DFT results

According to r2SCAN+rVV10, Ho-doped polar orthorhombic HfO₂ (Pca2₁) with Ho on 6.25% of cation sites and charge-compensating vacancies on 1.56% of O sites (fully relaxed, single Hf₃₀Ho₂O₆₃ SQS) has an effective coordination number of holmium of 6.4, a mean bond distance of Ho to its bonded neighbours of 2.255 Å, an effective coordination number of hafnium of 6.7, a mean bond distance of Hf to its bonded neighbours of 2.129 Å, an effective coordination number of oxygen of 3.4 and a mean bond distance of O to its bonded neighbours of 2.133 Å.